Calculations on A15 Ta₃Au with AM05 yield a D(E) averaged from about 0.4 eV below to about 0.4 eV above EF of 1.123 states/eV per atom.